Calculations on a neutral S monovacancy (V_{S}) (site 2 of 3) in WMoS3Se (P3m1) (periodic cell with 24 atoms) with PBE+D3(BJ) yield an average outward displacement of the defect's nearest neighbors of -0.028 Å and a largest displacement magnitude among host-lattice atoms of 0.036 Å.
Calculations on a freestanding sheet of RhAsI (P3m1) (2 layers thick) with DFT-PBEsol yield a density of states N(E) averaged over approximately EF ± 0.2 eV of 0.597 states/eV per atom.